According to PBEsol on HSE06 geometries, Ga on Al's site next to Zn on Al's site in wurtzite AlN (space group P63mc) (charge +1, spin 1, about Cs symmetry, nucleus: Al with 4 N at 1.87 to 1.90 Å, 3.75 Å from the atom with the most spin, mean of 2 alike) has a ²⁷Al quadrupolar coupling constant of 2.74 MHz and a Voronoi spin population of the atom of 0.002 electrons.

According to PBEsol on HSE06 geometries, a Mg atom occupying an Al lattice site adjacent to a N atom occupying an O lattice site in α-Al₂O₃ (space group R3̄c) (charge +3, spin 1/2, about C1 symmetry, nucleus: Al with 6 O at 1.79 to 2.15 Å, 2.56 Å from the atom with the most spin) has a ²⁷Al quadrupolar coupling constant of 7.95 MHz and a Voronoi spin population of the atom of 0.003 electrons.